DFT results

Q: What does DD-RSH-CAM give for MgS₂O₇ (P1̄)?
A: The calculated band gap is 11.44 eV.

Task: estimate the HSE06 result for Bi₁₃O₂₀ (I23).
Answer: calculated Eg^dir 2.49 eV, density ρ 9.10 g/cc and formation energy ΔEcp relative to the most competing phases 35 meV atom⁻¹

Q: What does r2SCAN+rVV10 give for a (116)-oriented surface of chalcopyrite BeSiSb₂ (I4̄2d)?
A: The surface energy is 0.94 J/m2.

Task: estimate the r2SCAN result for BeGaSiN₃ (C222).
Answer: density ρ 4.44 g/cc, formation energy ΔEcp relative to the most competing phases 54 meV atom⁻¹ and atomisation energy per atom 5.38 eV/atom

Task: estimate the r2SCAN result for NaY11Zr3TcO24 (P1).
Answer: V/N 14.6 Å³ per atom

Task: estimate the r2SCAN result for TbNiRhAs₂ (P4/nmm).
Answer: G-modulus 53 GPa and elastic modulus 142 GPa

Q: What does r2SCAN give for CsW₂O₆ (R3m) (NM calculation)?
A: The V/N is 15.3 Å³ per atom.

Task: estimate the r2SCAN result for CsZr₂V₃O₁₂ (P2₁3).
Answer: density ρ 3.48 g/cc, formation energy ΔEcp relative to the most competing phases -23 meV atom⁻¹ and atomisation energy per atom 6.31 eV/atom

Task: estimate the DD-r2SCANH with spin-orbit coupling result for CaIn₂SnN₄ (Pmn2₁).
Answer: excess of the smallest direct bandgap over the fundamental bandgap at the DD-r2SCANH level 0.00 eV

Task: estimate the r2SCAN result for TaNb₃Fe₄Ru₄Al₄ (P4̄3m).
Answer: V/N 13.7 Å³ per atom

Q: What does r2SCAN give for Sr₂Nb₂SiO₇ (Pca2₁)?
A: The ΔHf is -3.03 eV/atom.

Task: estimate the r2SCAN result for Bi₃Ga₅O₁₂ (P1).
Answer: ΔHf -1.79 eV/atom

Task: estimate the r2SCAN result for Zr₂O₃(TeO₃) (P2₁).
Answer: bulk modulus K 81 GPa

Q: What does r2SCAN+rVV10 give for the (112) surface of Nb2MoAu2 (I4/mmm)?
A: The surface energy is 2.23 J/m2.

Task: estimate the PBE0 result for ScAlO3 perovskite (Pnma).
Answer: ΔHf -3.44 eV/atom

Task: estimate the r2SCAN result for MgZnBe2Se4 (Pmn21).
Answer: density ρ 4.26 g/cc and atomisation energy per atom 3.62 eV/atom

Q: What does r2SCAN+D4 give for V₂O₅ (C2/m)?
A: The energy cost of exfoliation per unit area (ΔE_exf) is 14.8 meV/Å².

Q: What does r2SCAN+rVV10 give for a (114)-oriented surface of LaCo₂B₂C (I4/mmm)?
A: The surface energy is 1.83 J/m2.

Q: What does r2SCAN+U give for Bi₂NiO₄ (P4/ncc)?
A: The net magnetic moment μ is 0.00 μB/atom.

Q: What does HSE06 give for Ga4Ge3O12 (C2/m)?
A: The ΔHf is -1.82 eV/atom.

Task: estimate the r2SCAN+U ΔSCF, scaled to measurement result for Cs₂RbYH₅F (I4mm).
Answer: estimated lowest 4f→5d absorption energy of Ce³⁺ 2.08 eV

Q: What does PBEsol give for cubic antiperovskite Ca₃AuN?
A: The density ρ is 5.08 g/cc, the formation energy ΔEcp relative to the most competing phases is 32 meV atom⁻¹ and the DOS(EF) is 0.49 per eV per atom.

Task: estimate the RPBE result for a (103)-oriented surface of Na₃Sr₂TaO₆ (Fddd) (remark: on (103), nearest to O).
Answer: activation barrier Ea for dissociating gaseous H₂ on the surface, calculated with the RPBE functional 0.08 eV and DFT-RPBE transition state energy for dissociative chemisorption of H₂ 0.08 eV

Task: estimate the r2SCAN result for Pr₃Y₂Pt₃ (P6₃/mcm) (remark: 4f moments left out).
Answer: net magnetic moment μ 0.00 μB/atom